DFT results

Within HSE06, MnN₂Ni(110) (I4̄2d, tetragonal) (4.5 Å film) is found to have a computed band gap of 0.00 eV.
A neutral Na-on-Sn antisite in Na2CdSnO4 (P2/m) (32-atom cell) was studied in DD-r2SCANH, where its computed max. energy gap near EF equals 1.902 eV, its computed electronic gap between occupied and empty levels equals 0.000 eV, its total magnetic moment per cell equals 3 μ_B and its highest spin magnetic moment among all atomic sites equals 0.720 μ_B.
AgPd₄(101̄1) (R3̄m, rhombohedral) (7.1 Å film) was studied in PET-OMat-S (machine-learned potential), where its γ_surf equals 1.40 J m-2.
The Sb_Si defect in Heusler Co₂FeSi (1 in 8) was studied in LDA (remark: doubtful), where its spin polarization near the Fermi level equals -64.95 %.
Within LC-ωPBE, Na2Te2AsPO10 (P1) is found to have a median photon energy of the optical transitions of 15.91 eV.
Pt2AuSn6 (P-31m) was studied in PBEsol, where its mean atomic volume equals 24.5 Å^3/atom.
Within HSE06, the Se_S defect (site 2 of 5) in In₂S₅Sn (P1, triclinic) (1 in 20) is found to have a unit-cell edge length a of 6.399 Å, a b lattice parameter of 6.540 Å, a c lattice constant of 6.886 Å, a doped-site bond distance d_avg, averaged over the 2 nearest neighbours of 2.536 Å and a volume change per atom of 0.561 %.
C₈N₄H₂₄BrCl (P2₁, monoclinic) was studied in HLE16, where its computed band gap equals 6.50 eV.
FeRu4CoAl6 (Amm2) was studied in r2SCAN+rVV10 (remark: not the ground state; doubtful: it includes the strain energy of another functional's geometry), where its E_mix (ref. Fe₅CoAl₆ and Ru₅CoAl₆, both Cmmm) equals -39.20 meV per atom.
Cr₃InMg₂S₈ (R3̄m, rhombohedral) was studied in PBEsol (remark: not the ground state), where its highest spin magnetic moment among all atomic sites equals 2.776 μ_B.
Within DSH, the Vac_La× defect in BiLaO₂Te (I4mm, tetragonal) (25-atom cell) (remark: doubtful: the cell, or its vacuum, may be too small for this result) is found to have a computed max. energy gap near EF of 0.794 eV, a computed electronic gap between occupied and empty levels of 0.794 eV and a highest spin magnetic moment among all atomic sites of 0.317 μ_B.
D022 niobium trialuminide(100) (7.6 Å film) was studied in rev-vdW-DF2, where its WF equals 4.53 eV.
The P_N defect in AuHf₃N (R3̄m, rhombohedral) (1 in 7) was studied in MACE-MPA-0 (machine-learned potential), where its substitutional energy equals 3.83 eV.
CuIrS₂(112̄0) (R3̄m, rhombohedral) (7.1 Å film) was studied in r2SCAN+SOC, where its computed band gap equals 0.48 eV.
Within PET-OMAD-S (machine-learned potential), PdSnY (P6̄2m, hexagonal) is found to have a bulk modulus B0 of 99 GPa.
Se₄Ta₇Y (Amm2, orthorhombic) (middle pair) was studied in LDA (remark: doubtful: it includes the strain energy of another functional's geometry), where its energy of the pair relative to the two isolated defects equals 0.090 eV.
A neutral Pt vacancy (4-fold site) in Ca2Pt3PdAl4 (P-4m2) (40-atom cell) was studied in v2-sregTM, where its electronic density of states near the Fermi level (within about 0.4 eV) equals 0.465 states/eV per atom.
Cd₂SeTe₂Zn (P3m1, trigonal) was studied in HSE06, where its computed max. energy gap near EF equals 0.992 eV and its computed electronic gap between occupied and empty levels equals 0.992 eV.
Within LDA, lithium tetraiodogallate (I4̄, tetragonal) is found to have a computed max. energy gap near EF of 2.645 eV and a computed electronic gap between occupied and empty levels of 2.645 eV.
Within r2SCAN+D3(BJ), GeS₆SnZn₂ (R3, rhombohedral) is found to have a me* of 0.18 m0.
A neutral Pb vacancy in K2PbHfSe4 (P2/m) (32-atom cell, from the pure elements) was studied in SevenNet-0 (machine-learned potential), where its E_f equals 1.55 eV.
The Au_Cu× defect in Au₂CuPd₅ (Pbam, orthorhombic) (32-atom cell) was studied in optPBE-vdW, where its electronic density of states near the Fermi level (within about 0.4 eV) equals 1.086 states/eV per atom.
CGaV₃(110) (Cmcm, orthorhombic) (11.3 Å film) was studied in PBEsol, where its electronic density of states near the Fermi level (within about 0.2 eV) equals 0.783 states/eV per atom.
Within PBEsol, PtSnU(101̄0) (P6̄2m, hexagonal) (6.3 Å film) is found to have a mean nearest-neighbor separation of 2.778 Å, a slab thickness between the outermost nuclei of 4.644 Å and a minimum atomic pair distance r_min of 2.731 Å.